First-principles data

monoclinic InGaZnO4 (P2/m), Li–Mg defect pair (LiZn–MgZn), Ga and Zn ordered in rows, charge +1, spin 1, about Cs symmetry, nucleus: In with 6 O at 2.15 to 2.26 Å, 3.1 Å from the atom with the most spin, mean of 2 alike
functional: HSE
remark: the isotropic part lacks core polarization
isotropic part of the ¹¹⁵In hyperfine interaction: -14.2 MHz
¹¹⁵In anisotropic HF coupling A_aniso (A∥ = A_iso + 2A_aniso): -0.38 MHz

reaction dmap* → CH3N(CH3)CH2C(CH3)O* + H* on Ni-terminated δ-Ni2Si(100) (axes b < a < c) precovered with 15.3 Si per nm², 1.05 nm² cell, dmap: 1-dimethylamino-2-propoxide
functional: harmonic transition-state theory on RPBE//rev-vdW-DF2
remark: the surface itself rearranges; a structure isn't fully relaxed
log10 of the reverse rate constant in s⁻¹ at 300 °C, per site at unit coverages: 0.1

amorphous SiOCN with 11 at.% H (Si40O40N18C10H14 model), reaction Si-O + HCl → Si-Cl + H-O of one molecule with one Si-O bond, one site picked for a low-lying TS, d(Si–O) = 1.62 Å, ∠Si–O–Si = 111°, attacked Si bound to 3 O + 1 N, leaving O to 2 Si
functional: r2SCAN on r2SCAN+rVV10 geometries
remark: the same calculation in r2SCAN+rVV10 missed its lab check on reaction energies; the glass is a bond-switching model; the attacked bond doesn't fully break
E(product) − E(empty glass) − E(free molecule): 0.43 eV

orthorhombic TiSi (Pnma), Pt diffusion by exchange with a vacancy, on the Si site, paired with a V_Si, axes b < c < a
functional: PBEsol on r2SCAN geometries
remark: not checked against measurements; an upper bound; activation energies built on it missed their lab check
E_m along [010]: 3.08 eV
upper bound on the migration barrier for three-dimensional diffusion: 3.14 eV
highest saddle-point energy for solute jumps, relative to the most stable solute–vacancy pair: 0.64 eV

tetragonal HfSiO4 (I4_1/amd), La–Si defect pair (LaHf–SiHf), global-minimum configuration found for each charge state
functional: DD-r2SCAN
remark: the supercell may bias an open shell's anisotropy; not checked against measurements
rate of change of the formation energy with equibiaxial tensile strain in (001), charge -2, Fermi level at the top of the valence band: -452 meV/%
lowest slope of formation energy vs. tensile strain among defect orientations, uniaxial stress along [100], charge -2, Fermi level at the valence band maximum: -215 meV/%
max. dE_f/dε over orientations (uniaxial stress ∥ [100], tensile ε > 0, q = -2, E_F = E_VBM): -213 meV/%

N2H4* dissociation to 2 NH2* on Ru(0001) pre-covered with 11.8 F atoms/nm², periodic surface cell of 1.02 square nanometres
functional: RPBE//rev-vdW-DF2
remark: not checked against measurements
ΔE_rxn (species adsorbed separately): 0.63 eV

amorphous TiO2, one triplet O2 molecule, at one cell's lowest site, centred 2.49 Å from the nearest atom of the undisturbed glass, closest contact O to O 2.69 Å
functional: PBE0-D3(BJ) on r2SCAN+rVV10 geometries
remark: not checked against measurements; a learned potential made the glass; the search can miss sites where the gas takes an electron or reacts
incorporation energy relative to the isolated gas species (negative if bound): 0.21 eV

bare monoclinic HfO2(-111), N atom (in C2H6N; bonded to 2 C, and to Hf of the surface) of the adsorbed product of the step Sn(NMe2)4 → Sn(NMe2)3* + NMe2*, coverage 0.76 per nm²
functional: PBEsol ΔSCF on r2SCAN+rVV10 geometries
remark: its lab check passed, but had no case like this; the product may have lower forms
N 1s core ionization energy (relative to the vacuum level of the surface with no adsorbate, calibrated using one experimental peak): 402.34 eV